Within Boltzmann equation in r2SCAN+U, with Mg's mass set to 200, MgCo2Mn2O8 (space group Imm2) (temperature: 300, mass of: Mg, mass: 200.0) (remark: without scattering by spins) is found to have a lattice thermal conductivity along b at 300 K by the Boltzmann equation in r2SCAN+U, with one element's mass changed of 25.29 W/(m K) and a lattice thermal conductivity along c at 300 K by the Boltzmann equation in r2SCAN+U, with one element's mass changed of 20.17 W/(m K).